First-principles data

[r²SCAN] Co3W (10-12) (space group P-6m2, No. 187): surface energy = 2.23 J/m2
[r²SCAN] Fe11WTb (space group Imm2, No. 44): bulk modulus = 150 GPa
[r²SCAN, for one domain at 0 K] AlSm3O6 (space group Cmc21, No. 36): size of the longitudinal piezoelectric coefficient d along c = 1.0 pC/N
[r²SCAN] CdLa3O (space group Pm-3m, No. 221): bulk modulus = 65 GPa
[AMSET without the carriers' screening of phonons (r²SCAN's bands fitted to HSE06's, with spin-orbit coupling)] stannite CdCu2SiTe4 (space group I-42m, No. 121): mobility of electrons at 300 K by AMSET = 410 cm²/(V s), peak power factor with electrons at 300 K by AMSET = 16.6 μW/(cm K²), Seebeck coefficient with 10¹⁹ electrons per cm³ at 300 K by AMSET = -209 μV/K, peak figure of merit with electrons at 300 K for an assumed lattice = 0.39, mobility of electrons at 300 K by AMSET along the second-best axis = 433 cm²/(V s), rate at which polar phonons scatter electrons in the pure crystal at 300 K = 15.0 per ps
[derived from Eliashberg theory (on r²SCAN's linear response, with PBEsol's spin-orbit correction)] W4ZrHf (space group F-43m, No. 216): depairing current density without defects = 0.00 MA/cm²
[r²SCAN with the gap of HSE06, with independent particles] Mg2CdTe3 (space group Cc): highest principal long-wave refractive index = 2.39, energy of the single oscillator that stands for its dispersion = 5.3 eV
[a thermal average over PBEsol's bands (fitted to HSE06's)] Sn2O3 (space group R-3, No. 148): holes' conductivity mass on HSE06's bands = 0.752 mₑ
[r²SCAN] CaMg3Au2 (space group Pmc21): density = 6.52 g/cm³, energy above competing phases = 14 meV/atom, cohesive energy = 2.92 eV/atom, states at Fermi level = 0.41 per eV per atom
[r²SCAN+rVV10] Cd2HgSe3 (space group Cc, No. 9): lattice thermal conductivity along a at 300 K by the Boltzmann equation in r2SCAN = 0.72 W/(m K), lattice thermal conductivity along b at 300 K by the Boltzmann equation in r2SCAN = 0.64 W/(m K), lattice thermal conductivity along c at 300 K by the Boltzmann equation in r2SCAN = 0.76 W/(m K), free path beyond which half of the heat is carried at 300 K by the Boltzmann equation in r2SCAN = 7.0 nm, mean lattice thermal conductivity with one isotope of each element at 300 K by the Boltzmann equation in r2SCAN = 0.71 W/(m K), share of the heat-carrying phonons' scattering that is by four-phonon collisions at 300 K by the Boltzmann equation in r2SCAN = 36.9 %
[r²SCAN+rVV10] Al2SbAs (113) (space group P-4m2, No. 115): surface energy = 0.91 J/m2
[HSE] tetragonal double perovskite TaHoBa2O6 (remark: 4f levels left out): theoretical least direct gap = 5.05 eV